formula; space group; case; theory; remark; result; experiment
orthorhombic BaSBr; Immm; -; DFT (PBEsol); doubtful; hole effective mass m_h* harmonically averaged over directions 3.205 mₑ; -
tetragonal CrCs2ClBr5; I4mm; +2.4% biaxial strain in (001), no Poisson relaxation; r2SCAN meta-GGA; -; "average DOS within approximately ±0.2 eV of the Fermi level 1.289 states/eV per atom; spin polarization near the Fermi level 55.98 %; highest spin moment of any atom 2.840 Bohr magnetons; total energy per atom referenced to zero strain 3.274 meV/atom; mean biaxial stress (tension positive) 0.546 GPa"; -
rhombohedral HgPbS2; R-3m; external pressure of 1.5 GPa; r2SCAN meta-GGA; -; volume 23 Å^3/atom; -
tetragonal Ru8Pt; I4/mmm; at the lattice parameters of PtNi8; DFT (PBEsol); -; average DOS within approximately ±0.2 eV of the Fermi level 0.767 states/eV per atom; -
triclinic AlScAg2STe3; P1; -; MACE-MPA-0 (machine-learned potential); without LO-TO splitting; maximum zone-center phonon frequency (no LO-TO splitting) 357 cm^-1; -
monoclinic Nb4HfN5; C2/m; -; DFT (PBEsol); -; volume 11 Å^3/atom; -
trigonal Ba3SSe2; P-3m1; biaxially strained by +2% in the (11-20) plane; GW (G0W0 from r2SCAN); -; calculated band gap 3.4 eV; -
tetragonal CoFe2LuC; P4/mmm; -; HSE06 hybrid DFT; -; net magnetic moment μ 1.3 μ_B/atom; -
wurtzite BP; -; strained +6.75% in shear between [1-100] and [11-20]; GFN1-xTB (tight binding); doubtful; conduction-band effective mass 0.52 mₑ; unstrained BP (zincblende, F-43m): electron mass 0.67 m_e (300 K)
tetragonal Zn2Co5Fe; I4/mmm; -; r2SCAN meta-GGA; -; net magnetic moment μ 1.4 μ_B/atom; -
triclinic C10H24Cu2N4O8; P-1; external pressure of 2 GPa; PBEsol+DMFT; not the ground state; "largest long-lived d-shell local moment in the paramagnetic state 0.817 Bohr magnetons; largest instantaneous d-shell moment m_inst 0.919 Bohr magnetons"; -
triclinic Pt4Cr; P-1; -; PBEsol+SOC; -; net magnetic moment μ 0.0 μ_B/atom; -
orthorhombic Hf2Mg2SbAs; Cmcm; biaxially strained by -0.5% in the (001) plane; r2SCAN meta-GGA; -; volume 21 Å^3/atom; -
trigonal Ti3Si5C8; P3m1; -; SevenNet-l3i5 (machine-learned potential); -; volume 12 Å^3/atom; -
rhombohedral Cd5Se3Te2; R-3m; -; r2SCAN meta-GGA; -; "density ρ 6.971 g cm⁻³; mean distance to the closest neighbouring atom 2.901 Å; lattice parameter a 4.131 Å; unit-cell edge length c 50.98 Å; average distance from the Cd site to its 6 nearest neighbors 2.930 Å"; -
AgInGa5; P4/mmm; +2.4% biaxial strain in the (110) plane; r2SCAN meta-GGA; -; "lattice parameter a 4.057 Å; unit-cell edge length c 8.507 Å; density ρ 6.790 g cm⁻³; mean distance to the closest neighbouring atom 2.807 Å; shortest Ag nearest-neighbour distance 2.778 Å; longest Ag bond length in the first coordination shell 2.956 Å"; -
trigonal Zn2SnPbTe4; P3m1; -; HSE06 hybrid DFT; -; "calculated smallest direct gap 1.396 eV; median photon energy hν for optical transitions 4.308 eV"; -
monoclinic Sn3PdNi3; Cm; -; HSE12s; -; average DOS within approximately ±0.2 eV of the Fermi level 0.392 states/eV per atom; -
monoclinic PbSnLa4O10; P2/m; uniaxial ε_[010] = +4.5%, ε_⊥ = 0; r2SCAN meta-GGA; -; conduction-band effective mass 0.44 mₑ; -
orthorhombic Cu2AgO4; Imma; biaxially strained by -0.5% in the (010) plane; PET-OMat-S (machine-learned potential); -; "total energy per atom referenced to zero strain 0.293 meV/atom; mean biaxial stress (tension positive) -0.676 GPa"; -
tetragonal Ag2CaSe4; I41/a; external pressure of 1 GPa; r2SCAN meta-GGA; -; "lattice parameter a 7.367 Å; unit-cell edge length c 12.41 Å; density ρ 5.636 g cm⁻³; mean distance to the closest neighbouring atom 2.570 Å"; -
cubic Hg4STe3; P-43m; biaxially strained by -1.5% in the (001) plane; SevenNet-l3i5+D3(BJ) (machine-learned potential); -; volume 33 Å^3/atom; -
trigonal Mo2ZrSiC4; P3m1; -; MS-PBEl; -; calculated band gap 0.0 eV; -
orthorhombic PbSrOSe2; Pnma; -; DFT (PBEsol); -; ΔH_f -1.2 eV/atom; -